According to r2SCAN+rVV10, a full-Heusler Co$_2$FeAl(110)/γ-Mg$_2$GeO$_4$(110) stack has an interface dipole of 0.07 eV.

At the r2SCAN+rVV10 level, an orthorhombic perovskite barium titanate (100)/hexagonal tungsten diselenide (0001) stack shows an interface dipole of 0.34 eV.